Formula; Symmetry; experimental value; Theory; E_f [eV/atom]
zinc-blende GaP; F-43m; formation enthalpy = -24.8 kcal/mol, or -0.538 eV/atom (sphalerite, 298 K, from cell with red phosphorus, emf); r2SCAN meta-GGA; -0.53
Pt₃Ho₂Li; C2/m; -; r2SCAN meta-GGA; -1.18
SnIn₂ZnN₄; Pmn2₁; -; r2SCAN meta-GGA; -0.09
TaW3; Fm-3m; -; r2SCAN meta-GGA; -0.09
Ru₄ScDySi₂C₂; Amm2; -; r2SCAN meta-GGA; -0.66
ReTa; Pm-3m; -; r2SCAN meta-GGA; -0.51
Be₂CaN₂; I4/mcm; -; DFT (PBEsol); -1.17
Sr2Cd2SbAsF2; P4mm; -; r2SCAN+rVV10; -2.03
manganese monoboride; I4₁/amd; MnB (orthorhombic, Pnma): formation enthalpy = -75.3 kJ/mol (298.15 K); r2SCAN meta-GGA; -0.46
Sn₂CuAs₃; Cc; -; r2SCAN+rVV10; -0.09
Hf₂ScBiO₈; P2; -; r2SCAN meta-GGA; -2.95
ordered Hf₀.₈₇₅Zr₀.₁₂₅O₂; I-4m2; -; r2SCAN meta-GGA; -3.75